Simulation summary

formula & system & theory & remark & Hirshfeld charge on the Ni in the first product [e] \\
\hline
gas-phase abstraction channel Ni(tmeda)Cl2 + NH2 → Ni(CH3N(CH3)CH2CHN(CH3)CH3)Cl2 + NH3 & tmeda: tetramethylethylenediamine & ωB97X-D3(BJ) & spin-contaminated & 0.19 \\